Crystal  Case  Theory  Remark  Standard Gibbs energy change at 25 °C [kJ/mol]
aqueous conversion of [Cu(C5H10NO2S)(H2O)3]⁺ (octahedral, doublet, ligand bound by 1 amine N, 1 carboxyl O and 1 thioether S) to [Cu(C5H10NO2S)(H2O)4]⁺ (octahedral, doublet, ligand bound by 1 amine N and 1 carboxyl O)  balanced by liquid water; ligand, in any protonation state: L-methioninate  PBE0-D3(BJ)/SMD//B3LYP-D4 with no outer waters  not checked against measurements  19.8
aqueous conversion of [Ag(C3H2O4)2]³⁻ (linear, singlet, ligand bound by 2 carboxyl O) to [Ag(C3H2O4)2]³⁻ (T-shaped, singlet, ligand bound by 3 carboxyl O)  ligand, in any protonation state: malonate  ωB97M-V/SMD//B3LYP-D4 with no outer waters  not checked against measurements  0.0
the aqueous conversion of [Co(C7H6N2)(OH)(H2O)3]⁺ (trigonal bipyramidal, quartet, ligand bound by 1 ring N, protonated at ring N) to [Co(C7H5N2)(H2O)5]⁺ (octahedral, quartet, ligand bound by 1 ring N)  balanced by liquid water; ligand, in any protonation state: benzimidazole  ωB97M-V/SMD//B3LYP-D4 with no outer waters  not checked against measurements  3.1
aqueous conversion of [Zn(H2PO4)3(H2O)3]⁻ (octahedral, singlet, ligand bound by 2 phosphoryl O and 1 phosphoryl OH, protonated at coordinated phosphoryl O and phosphoryl O ×5) to [Zn(H2PO4)3(H2O)]⁻ (tetrahedral, singlet, ligand bound by 3 phosphoryl O, protonated at phosphoryl O ×6)  balanced by liquid water; ligand, in any protonation state: phosphate  r²SCAN-D4/SMD//B3LYP-D4 with no outer waters  not checked against measurements  -5.4
the aqueous conversion of [Zr(C3H6NO3)(OH)3(H2O)] (distorted octahedral, singlet, ligand bound by 1 amine N and 1 carboxyl O, protonated at alcohol O) to [Zr(C3H6NO3)(OH)3(H2O)2] (octahedral, singlet, ligand bound by 1 carboxyl O, protonated at alcohol O)  balanced by liquid water; ligand, in any protonation state: L-serinate  ωB97M-V/SMD//B3LYP-D4 with no outer waters  not checked against measurements  18.6
aqueous conversion of [Ni(C3H4N2)2(OH)(H2O)3]⁺ (octahedral, triplet, ligand bound by 2 ring N, protonated at ring N ×2) to [Ni(C3H3N2)(C3H4N2)(H2O)4]⁺ (octahedral, triplet, ligand bound by 2 ring N, protonated at ring N)  balanced by liquid water; ligand, in any protonation state: pyrazole  ωB97M-V/SMD//B3LYP-D4 with no outer waters  not checked against measurements  -2.9
aqueous conversion of [Y(C6H4O2)(OH)(H2O)5] (dodecahedral, singlet, ligand bound by 2 phenolic O) to [Y(C6H4O2)(OH)(H2O)3] (octahedral, singlet, ligand bound by 2 phenolic O)  balanced by liquid water; ligand, in any protonation state: catecholate  PBE0-D3(BJ)/SMD//B3LYP-D4 with no outer waters  not checked against measurements  -3.4
aqueous conversion of [Mn(C6H6O7)(H2O)3] (octahedral, sextet, ligand bound by 1 alcohol OH and 2 carboxyl O, protonated at carboxyl O and coordinated alcohol O) to [Mn(C6H6O7)(H2O)4] (octahedral, sextet, ligand bound by 1 alcohol OH and 1 carboxyl O, protonated at carboxyl O and coordinated alcohol O)  balanced by liquid water; ligand, in any protonation state: citrate  LC-ωPBE-D3(BJ)/SMD//B3LYP-D4 with no outer waters  not checked against measurements  14.2
aqueous conversion of [Fe(C2H8N2)2(H2O)2]²⁺ (octahedral, quintet, ligand bound by 4 amine N) to [Fe(C2H8N2)2(H2O)]²⁺ (trigonal bipyramidal, quintet, ligand bound by 4 amine N)  balanced by liquid water; ligand, in any protonation state: ethylenediamine  r²SCAN-D4/SMD//B3LYP-D4 with no outer waters  not checked against measurements  11.5
aqueous conversion of [Y(C4H5O6)(H2O)6]²⁺ (square antiprismatic, singlet, ligand bound by 1 alcohol OH and 1 carboxyl O, protonated at alcohol O, carboxyl O and coordinated alcohol O) to [Y(C4H5O6)(H2O)8]²⁺ (tricapped trigonal prismatic, singlet, ligand bound by 1 carboxyl O, protonated at alcohol O ×2 and carboxyl O)  balanced by liquid water; ligand, in any protonation state: L-tartrate  ωB97M-V/SMD//B3LYP-D4 with 12 explicit outer waters and a learned potential's vibrations  not checked against measurements; unsure by about 10 kJ/mol  14.0
aqueous conversion of [Hf(C2H3O2)2(OH)4]²⁻ (pentagonal bipyramidal, singlet, ligand bound by 3 carboxyl O) to [Hf(C2H3O2)2(OH)4]²⁻ (octahedral, singlet, ligand bound by 2 carboxyl O)  ligand, in any protonation state: acetate  ωB97M-V/SMD//B3LYP-D4 with 12 explicit outer waters and a learned potential's vibrations  not checked against measurements; unsure by about 10 kJ/mol  2.0
aqueous conversion of [Ti(SO4)(H2O)5]⁺ (octahedral, doublet, ligand bound by 1 sulfuryl O) to [Ti(HSO4)(OH)(H2O)4]⁺ (octahedral, doublet, ligand bound by 1 sulfuryl O, protonated at sulfuryl O)  balanced by liquid water; ligand, in any protonation state: sulfate  r²SCAN-D4/SMD//B3LYP-D4 with no outer waters  not checked against measurements  14.0
the aqueous conversion of [Ce(C2H6O7P2)(H2O)7]²⁺ (tricapped trigonal prismatic, singlet, ligand bound by 2 phosphoryl O, protonated at alcohol O and phosphoryl O ×2) to [Ce(C2H6O7P2)(H2O)6]²⁺ (square antiprismatic, singlet, ligand bound by 2 phosphoryl O, protonated at alcohol O and phosphoryl O ×2)  balanced by liquid water; ligand, in any protonation state: 1-hydroxyethane-1,1-diphosphonate  r²SCAN-D4/SMD//B3LYP-D4 with no outer waters  not checked against measurements  -10.6
the aqueous conversion of [Co(HO2)(H2O2)(O2)(H2O)3] (octahedral, quintet, ligand bound by 2 O and 1 OH, protonated at O ×2 and coordinated O) to [Co(HO2)3(H2O)3] (octahedral, singlet, ligand bound by 3 O, protonated at O ×3)  balanced by liquid water; ligand, in any protonation state: peroxide  ωB97M-V/SMD//B3LYP-D4 with 12 explicit outer waters and a learned potential's vibrations  not checked against measurements; unsure by about 10 kJ/mol; a ligand is largely a radical, so the oxidation state is only formal  16.0
the aqueous conversion of [Ce(C7H5O2)(H2O)7]²⁺ (capped square antiprismatic, doublet, ligand bound by 2 carboxyl O) to [Ce(C7H5O2)(H2O)8]²⁺ (tricapped trigonal prismatic, doublet, ligand bound by 1 carboxyl O)  balanced by liquid water; ligand, in any protonation state: benzoate  LC-ωPBE-D3(BJ)/SMD//B3LYP-D4 with no outer waters  not checked against measurements  9.5
aqueous conversion of [In(C2H3O2)3(H2O)3] (octahedral, singlet, ligand bound by 3 carboxyl O) to [In(C2H3O2)3(H2O)] (pentagonal bipyramidal, singlet, ligand bound by 6 carboxyl O)  balanced by liquid water; ligand, in any protonation state: acetate  ωB97M-V/SMD//B3LYP-D4 with 12 explicit outer waters and a learned potential's vibrations  not checked against measurements; unsure by about 10 kJ/mol  25.0
aqueous conversion of [Co(C5H7O2)(H2O)4]²⁺ (octahedral, singlet, ligand bound by 2 carbonyl O) to [Co(C5H7O2)(H2O)4]²⁺ (octahedral, quintet, ligand bound by 2 carbonyl O)  ligand, in any protonation state: acetylacetonate  LC-ωPBE-D3(BJ)/SMD//B3LYP-D4 with no outer waters  not checked against measurements  -32.7
aqueous conversion of [Hf(C3H4O3)(H2O)6]²⁺ (dodecahedral, singlet, ligand bound by 1 alcohol O and 1 carboxyl O) to [Hf(C3H5O3)(OH)(H2O)5]²⁺ (dodecahedral, singlet, ligand bound by 1 alcohol OH and 1 carboxyl O, protonated at coordinated alcohol O)  balanced by liquid water; ligand, in any protonation state: L-lactate  r²SCAN-D4/SMD//B3LYP-D4 with no outer waters  not checked against measurements  6.6
aqueous conversion of [B(H2PO4)2(OH)(H2O)] (tetrahedral, singlet, ligand bound by 2 phosphoryl O, protonated at phosphoryl O ×4) to [B(H2PO4)2(OH)] (trigonal planar, singlet, ligand bound by 2 phosphoryl O, protonated at phosphoryl O ×4)  balanced by liquid water; ligand, in any protonation state: phosphate  LC-ωPBE-D3(BJ)/SMD//B3LYP-D4 with no outer waters  not checked against measurements  9.2
aqueous conversion of [Sc(C2H5O7P2)(H2O)4] (pentagonal bipyramidal, singlet, ligand bound by 3 phosphoryl O, protonated at alcohol O and phosphoryl O) to [Sc(C2H5O7P2)(H2O)6] (square antiprismatic, singlet, ligand bound by 2 phosphoryl O, protonated at alcohol O and phosphoryl O)  balanced by liquid water; ligand, in any protonation state: 1-hydroxyethane-1,1-diphosphonate  r²SCAN-D4/SMD//B3LYP-D4 with no outer waters  not checked against measurements  15.0
aqueous conversion of [FeCl3(OH)(H2O)]⁻ (trigonal bipyramidal, sextet) to [FeCl3(OH)]⁻ (tetrahedral, sextet)  balancing H2O in the liquid state  ωB97M-V/SMD//B3LYP-D4 with no outer waters  not checked against measurements  -18.2
aqueous conversion of [Ti(C2O4)(H2O)4]⁺ (octahedral, doublet, ligand bound by 2 carboxyl O) to [Ti(C2HO4)(OH)(H2O)4]⁺ (octahedral, doublet, ligand bound by 1 carboxyl O, protonated at carboxyl O)  balanced by liquid water; ligand, in any protonation state: oxalate  ωB97M-V/SMD//B3LYP-D4 with no outer waters  not checked against measurements  29.2
the aqueous conversion of [Sc(C6H5O7)(H2O)4] (distorted pentagonal bipyramidal, singlet, ligand bound by 1 alcohol O and 2 carboxyl O, protonated at carboxyl O) to [Sc(C6H5O7)(H2O)5] (square antiprismatic, singlet, ligand bound by 1 alcohol OH and 2 carboxyl O, protonated at coordinated alcohol O)  balanced by liquid water; ligand, in any protonation state: citrate  r²SCAN-D4/SMD//B3LYP-D4 with no outer waters  not checked against measurements  27.9
aqueous conversion of [Cu(CN)2(H2O)]⁻ (T-shaped, singlet, ligand bound by 2 C) to [Cu(CN)2(H2O)2]⁻ (seesaw, singlet, ligand bound by 2 C)  balanced by liquid water; ligand, in any protonation state: cyanide  LC-ωPBE-D3(BJ)/SMD//B3LYP-D4 with no outer waters  not checked against measurements  13.9